First-principles data

Calculations on TaPt6Si4 [P-6m2] with HSE yield an electronic density of states near the Fermi level (within about 0.4 eV) of 0.278 states/eV per atom.
Calculations on Ca2Cu2AsSb [Amm2] with optB88-vdW yield an electronic density of states near the Fermi level (within about 0.4 eV) of 0.170 states/eV per atom.